Calculated properties

| Formula | Space group | System | Theory | Remark | Net spin on all the Hf atoms [electrons] | Net spin on all the N atoms [electrons] | Net spin on all the O atoms [electrons] |
|---|---|---|---|---|---|---|---|
| hafnia | Pca21, orthorhombic | N atom occupying an O lattice site adjacent to a N atom occupying an O lattice site, charge state +3, total spin 1/2, O sites with CN = 3 (avg. O–Hf 2.10 Å) and CN = 4 (avg. 2.18 Å), point group ≈ C1 | PBEsol on HSE06 geometries | the electron may be partly the host's own | 0.12 | 0.71 | 0.16 |